First-principles data

CdP₂ (cadmium phosphide) in No. 33 was studied in DFT-r2SCAN, where its shear modulus (Hill average) equals 30.44 GPa, its Young's modulus (Hill average) equals 78.63 GPa, its Poisson's ratio (Hill average) equals 0.291, its longitudinal speed of sound in a polycrystal equals 5.002 km/s and its transverse speed of sound in a polycrystal equals 2.714 km/s. Sr₂AlVO₆ (strontium aluminum vanadium oxide) in No. 225 was studied in DFT-PBEsol, where its shear modulus (Hill average) equals 119.6 GPa, its Young's modulus (Hill average) equals 295.5 GPa, its elastic constant C11 equals 314.2 GPa, its elastic constant C12 equals 122.3 GPa and its elastic constant C44 equals 138.5 GPa. Rb₂FeBr₄ (rubidium iron bromide) in No. 139 was studied in MACE-MPA-0 (machine-learned potential) (remark: not the ground state), where its shear modulus (Hill average) equals 7.71 GPa, its Young's modulus (Hill average) equals 19.85 GPa, its elastic constant C11 equals 26.95 GPa, its elastic constant C12 equals 8.67 GPa, its elastic constant C13 equals 10.51 GPa and its elastic constant C33 equals 26.78 GPa. Within PET-OMAD-S (machine-learned potential), YSc₄InN₆ (yttrium scandium indium nitride) in No. 164 is found to have a shear modulus (Hill average) of 129.3 GPa, a Young's modulus (Hill average) of 316.5 GPa, an elastic constant C11 of 379.8 GPa, an elastic constant C12 of 104.0 GPa, an elastic constant C13 of 94.11 GPa and an elastic constant C33 of 373.7 GPa. BeZn₃S₄ (beryllium zinc sulfide) in No. 215 was studied in SevenNet-0 (machine-learned potential), where its shear modulus (Hill average) equals 34.97 GPa, its Young's modulus (Hill average) equals 90.87 GPa, its elastic constant C11 equals 106.7 GPa, its elastic constant C12 equals 59.87 GPa, its elastic constant C44 equals 45.78 GPa and its highest zone-centre vibration of the computed cell equals 492.4 cm⁻¹. Within DFT-PBEsol, CdHg4STe4 in Imm2 is found to have a shear modulus (Hill average) of 13.84 GPa, a Young's modulus (Hill average) of 37.63 GPa, a Poisson's ratio (Hill average) of 0.360, a longitudinal speed of sound in a polycrystal of 2.908 km/s, a transverse speed of sound in a polycrystal of 1.361 km/s and an elastic Debye temperature of 143.1 K. Within rVV10, In₃GaTe₂SeS in No. 8 is found to have a shear modulus (Hill average) of 11.30 GPa, a Young's modulus (Hill average) of 29.25 GPa, a highest zone-centre vibration of the computed cell of 260.1 cm⁻¹, an energy of mixing from In3GaTe2Se2 and In3GaTe2S2 in the Cm structure of -1.104 meV/atom and a Poisson's ratio (Hill average) of 0.294. Within PET-OMat-S (machine-learned potential), Au3Ag2In in P-6m2 is found to have a shear modulus (Hill average) of 17.97 GPa, a Young's modulus (Hill average) of 50.60 GPa, an elastic constant C11 of 101.4 GPa, an elastic constant C12 of 81.93 GPa, an elastic constant C13 of 80.92 GPa and an elastic constant C33 of 139.8 GPa. MgZn₃Ge₄O₁₂ in No. 5 was studied in DFT-PBEsol, where its shear modulus (Hill average) equals 50.18 GPa, its Young's modulus (Hill average) equals 129.7 GPa, its highest zone-centre vibration of the computed cell equals 808.9 cm⁻¹, its energy of mixing from MgGeO3 and ZnGeO3 in the C2/c structure equals -1.362 meV/atom, its Poisson's ratio (Hill average) equals 0.292 and its longitudinal speed of sound in a polycrystal equals 5.708 km/s. LaY₂Cd intermetallic in No. 123 was studied in PET-MAD-S 1.6 (machine-learned potential), where its shear modulus (Hill average) equals 20.54 GPa, its Young's modulus (Hill average) equals 53.00 GPa, its elastic constant C11 equals 62.78 GPa, its elastic constant C12 equals 33.68 GPa, its elastic constant C13 equals 33.86 GPa and its elastic constant C33 equals 51.99 GPa. Within DFT-PBEsol, K₂NaLiSSe in No. 25 is found to have a shear modulus (Hill average) of 13.93 GPa, a Young's modulus (Hill average) of 35.42 GPa, a Poisson's ratio (Hill average) of 0.271, a longitudinal speed of sound in a polycrystal of 4.258 km/s and a transverse speed of sound in a polycrystal of 2.387 km/s. Y₃PdCu₂ intermetallic in No. 123 was studied in PET-MAD-S 1.6 (machine-learned potential), where its shear modulus (Hill average) equals 32.23 GPa, its Young's modulus (Hill average) equals 84.53 GPa, its elastic constant C11 equals 121.9 GPa, its elastic constant C12 equals 50.70 GPa, its elastic constant C13 equals 51.66 GPa and its elastic constant C33 equals 120.2 GPa. Within EAM (force field), Pd3Cu in Pm-3m is found to have a shear modulus (Hill average) of 50.62 GPa, a Young's modulus (Hill average) of 138.7 GPa, an elastic constant C11 of 214.4 GPa, an elastic constant C12 of 158.7 GPa, an elastic constant C44 of 75.45 GPa and a Poisson's ratio (Hill average) of 0.370. Within PET-OMat-S (machine-learned potential), ScZn₂Al₃ intermetallic in No. 191 is found to have a shear modulus (Hill average) of 29.78 GPa, a Young's modulus (Hill average) of 78.91 GPa, an elastic constant C11 of 116.8 GPa, an elastic constant C12 of 58.87 GPa, an elastic constant C13 of 43.71 GPa and an elastic constant C33 of 150.3 GPa. Ge5STe4 in R-3m was studied in DFT-PBEsol, where its shear modulus (Hill average) equals 45.82 GPa, its Young's modulus (Hill average) equals 109.1 GPa, its elastic constant C11 equals 116.1 GPa, its elastic constant C12 equals 23.57 GPa, its elastic constant C13 equals 38.35 GPa and its elastic constant C33 equals 95.46 GPa. Cs2PdO2 in Cmc21 was studied in MACE-MPA-0 (machine-learned potential), where its shear modulus (Hill average) equals 13.19 GPa, its Young's modulus (Hill average) equals 36.32 GPa, its Poisson's ratio (Hill average) equals 0.377, its longitudinal speed of sound in a polycrystal equals 3.324 km/s, its transverse speed of sound in a polycrystal equals 1.476 km/s and its elastic Debye temperature equals 176.5 K. Ag₂Zn₂AlGaS₆ in No. 1 was studied in DFT-PBEsol, where its shear modulus (Hill average) equals 25.94 GPa, its Young's modulus (Hill average) equals 69.71 GPa, its Poisson's ratio (Hill average) equals 0.344, its longitudinal speed of sound in a polycrystal equals 5.013 km/s and its transverse speed of sound in a polycrystal equals 2.447 km/s. TaNb₂MoP₄ (tantalum niobium molybdenum phosphide) in No. 25 was studied in PET-OMat-S (machine-learned potential), where its shear modulus (Hill average) equals 118.7 GPa, its Young's modulus (Hill average) equals 295.2 GPa, its Poisson's ratio (Hill average) equals 0.243, its longitudinal speed of sound in a polycrystal equals 6.718 km/s, its transverse speed of sound in a polycrystal equals 3.914 km/s and its elastic Debye temperature equals 516.1 K. Within MACE-MPA-0 (machine-learned potential), BaCu4P2 in R-3m is found to have a shear modulus (Hill average) of 30.48 GPa, a Young's modulus (Hill average) of 81.50 GPa, an elastic constant C11 of 147.6 GPa, an elastic constant C12 of 68.96 GPa, an elastic constant C13 of 44.42 GPa and an elastic constant C33 of 141.8 GPa. TiNbSi2 in C2/m was studied in PET-MAD-S 1.6 (machine-learned potential), where its shear modulus (Hill average) equals 54.25 GPa, its Young's modulus (Hill average) equals 143.8 GPa, its Poisson's ratio (Hill average) equals 0.325, its longitudinal speed of sound in a polycrystal equals 6.241 km/s, its transverse speed of sound in a polycrystal equals 3.177 km/s and its elastic Debye temperature equals 427.8 K. Within SevenNet-l3i5 (machine-learned potential), Cd₄SSe₂Te in No. 65 is found to have a shear modulus (Hill average) of 23.55 GPa, a Young's modulus (Hill average) of 62.41 GPa, a Poisson's ratio (Hill average) of 0.325, a longitudinal speed of sound in a polycrystal of 3.711 km/s, a transverse speed of sound in a polycrystal of 1.890 km/s and an elastic Debye temperature of 218.1 K. CdSnPAs in No. 24 was studied in DFT-PBEsol, where its shear modulus (Hill average) equals 26.39 GPa, its Young's modulus (Hill average) equals 68.90 GPa, its Poisson's ratio (Hill average) equals 0.305, its longitudinal speed of sound in a polycrystal equals 4.227 km/s, its transverse speed of sound in a polycrystal equals 2.237 km/s and its elastic Debye temperature equals 249.6 K. Within PET-OMat-S (machine-learned potential), Sr₂La₂NaLiS₂Se₄ in No. 38 is found to have a shear modulus (Hill average) of 11.54 GPa, a Young's modulus (Hill average) of 31.51 GPa, a highest zone-centre vibration of the computed cell of 397.6 cm⁻¹, a Poisson's ratio (Hill average) of 0.365, a longitudinal speed of sound in a polycrystal of 3.513 km/s and a transverse speed of sound in a polycrystal of 1.619 km/s. Al₂SeS in No. 160 was studied in DFT-PBEsol, where its shear modulus (Hill average) equals 19.40 GPa, its Young's modulus (Hill average) equals 47.65 GPa, its elastic constant C11 equals 107.4 GPa, its elastic constant C12 equals 27.91 GPa, its elastic constant C13 equals 7.25 GPa and its elastic constant C33 equals 26.94 GPa. Mg2HgZnSe4 in P3m1 was studied in PET-OMat-S (machine-learned potential), where its shear modulus (Hill average) equals 16.63 GPa, its Young's modulus (Hill average) equals 44.51 GPa, its elastic constant C11 equals 69.13 GPa, its elastic constant C12 equals 36.34 GPa, its elastic constant C13 equals 31.15 GPa and its elastic constant C33 equals 77.70 GPa. Within PET-OMAD-S (machine-learned potential), Cu2Si in Immm is found to have a shear modulus (Hill average) of 37.95 GPa, a Young's modulus (Hill average) of 104.8 GPa, a Poisson's ratio (Hill average) of 0.381, a longitudinal speed of sound in a polycrystal of 5.221 km/s, a transverse speed of sound in a polycrystal of 2.289 km/s and an elastic Debye temperature of 337.4 K. Within DFT-PBEsol, KAgB₂O₄ in No. 8 is found to have a shear modulus (Hill average) of 14.96 GPa, a Young's modulus (Hill average) of 39.90 GPa, a highest zone-centre vibration of the computed cell of 1261 cm⁻¹, a Poisson's ratio (Hill average) of 0.334, a longitudinal speed of sound in a polycrystal of 4.334 km/s and a transverse speed of sound in a polycrystal of 2.164 km/s. Within PET-MAD-S 1.6 (machine-learned potential), K₂ZrWO₆ (potassium zirconium tungsten oxide) in No. 225 is found to have a shear modulus (Hill average) of 101.5 GPa, a Young's modulus (Hill average) of 252.7 GPa, an elastic constant C11 of 348.5 GPa, an elastic constant C12 of 72.87 GPa, an elastic constant C44 of 82.59 GPa and a Poisson's ratio (Hill average) of 0.244. Sc₂N (scandium nitride) in No. 186 was studied in PET-OMat-S (machine-learned potential), where its shear modulus (Hill average) equals 45.76 GPa, its Young's modulus (Hill average) equals 117.7 GPa, its elastic constant C11 equals 205.7 GPa, its elastic constant C12 equals 58.79 GPa, its elastic constant C13 equals 27.74 GPa and its elastic constant C33 equals 188.0 GPa. Sr2SnBi2 in Cmc21 was studied in PET-OMat-S (machine-learned potential), where its shear modulus (Hill average) equals 11.82 GPa, its Young's modulus (Hill average) equals 30.97 GPa, its Poisson's ratio (Hill average) equals 0.310, its longitudinal speed of sound in a polycrystal equals 2.611 km/s, its transverse speed of sound in a polycrystal equals 1.369 km/s and its elastic Debye temperature equals 136.2 K. Within SevenNet-0 (machine-learned potential), CaMgLuWO₆ in No. 8 is found to have a shear modulus (Hill average) of 58.72 GPa, a Young's modulus (Hill average) of 155.6 GPa, a Poisson's ratio (Hill average) of 0.325, a longitudinal speed of sound in a polycrystal of 5.745 km/s, a transverse speed of sound in a polycrystal of 2.927 km/s and an elastic Debye temperature of 419.9 K. Nb2Cr3Co in R-3m was studied in MACE-MPA-0 (machine-learned potential), where its shear modulus (Hill average) equals 72.51 GPa, its Young's modulus (Hill average) equals 193.2 GPa, its elastic constant C11 equals 290.9 GPa, its elastic constant C12 equals 150.4 GPa, its elastic constant C13 equals 136.5 GPa and its elastic constant C33 equals 298.6 GPa.